Simulation summary

Calculations on NiAs-type nickel(II) telluride with SevenNet-0 (machine-learned potential) yield a maximum zone-centre vibrational frequency of the computational cell of 167.4 cm-1.

Calculations on SrBiO3 (R3) with r2SCAN+D3(BJ)-ATM yield a maximum zone-centre vibrational frequency of the computational cell of 592.4 cm-1.

With r2SCAN, we obtain for CaN6 (calcium nitride) (Fddd, orthorhombic) a maximum zone-centre vibrational frequency of the computational cell of 2190 cm-1.

With MACE-MPA-0 (machine-learned potential), we obtain for half-Heusler MgCuSb (F-43m, cubic) a maximum zone-centre vibrational frequency of the computational cell of 193.2 cm-1.

With HSE06, we obtain for ordered Mg0.6Cd0.2Hg0.2Se0.2Te0.8 (Cm, monoclinic) a maximum zone-centre vibrational frequency of the computational cell of 278.6 cm-1 and a Cd4HgSeTe4–Mg4HgSeTe4 mixing energy (Imm2 endmembers as reference) of -3.362 meV per atom.

Calculations on MnZn3N (manganese zinc nitride) (P4/mmm, tetragonal) with HSE06 (remark: doubtful) yield a maximum zone-centre vibrational frequency of the computational cell of 550.3 cm-1.

Calculations on ordered Cd0.5Hg0.5BiAs (Pm, monoclinic) with MACE-MPA-0 (machine-learned potential) yield a maximum zone-centre vibrational frequency of the computational cell of 146.1 cm-1.

Calculations on ordered BaScAgS2Te0.5Se0.5 (Amm2, orthorhombic) with SevenNet-0 (machine-learned potential) yield a maximum zone-centre vibrational frequency of the computational cell of 254.2 cm-1.

Calculations on AlIn2BP4 (I-42m, tetragonal) with r2SCAN yield a maximum zone-centre vibrational frequency of the computational cell of 594.4 cm-1.

Calculations on AuAlS2 (gold aluminum sulfide) (I-42d, tetragonal) with MACE-MPA-0+D3(BJ) (machine-learned potential) (remark: doubtful: it relaxed to a cell whose proportions differ from the given one's by over 8%) yield a maximum zone-centre vibrational frequency of the computational cell of 420.6 cm-1.

With PET-OMat-S (machine-learned potential), we obtain for AuGaSe2 (gold gallium selenide) (I-42d, tetragonal) a maximum zone-centre vibrational frequency of the computational cell of 219.6 cm-1.

With r2SCAN, we obtain for ordered Si0.5Ge0.5 (Pmna, orthorhombic) a maximum zone-centre vibrational frequency of the computational cell of 495.8 cm-1.

Calculations on Tl2TaSI5 (I4mm) with HSE06 yield a maximum zone-centre vibrational frequency of the computational cell of 500.8 cm-1.

With r2SCAN+D3(BJ), we obtain for OsHBr6 (C2/m, monoclinic) (8 GPa) a maximum zone-centre vibrational frequency of the computational cell of 1137 cm-1 and a maximum local spin moment of 1.429 Bohr magnetons.

Calculations on delafossite CuInO2 with r2SCAN yield a maximum zone-centre vibrational frequency of the computational cell of 672.1 cm-1.

Calculations on NaLiO (sodium lithium oxide) (Cmmm, orthorhombic) with PBEsol yield a maximum zone-centre vibrational frequency of the computational cell of 617.3 cm-1.